| Crystal | Symmetry | Theory | Result |
|---|---|---|---|
| Sr2IrNiO6 | No. 225 | HSE06 | highest zone-center phonon frequency of the computed cell 821.0 cm⁻¹; maximum local spin moment 1.792 μB |
| TaIrGe | F-43m | mBJ | hole effective mass (harmonic mean over directions) 0.679 m_0 |
| Pb2CGe | R3m | PBEsol | B0 56 GPa |
| Ta2CuRuNi2Ga2 | No. 21 | r2SCAN | B0 209 GPa |